SnWMoSe6 in Cm | r2SCAN+rVV10 | average first-shell bond length around the Se site 2.600 Å